Computed values

C6H10Cl2N4 in P2_1/c; r2SCAN+rVV10; calculated least direct gap 1.12 eV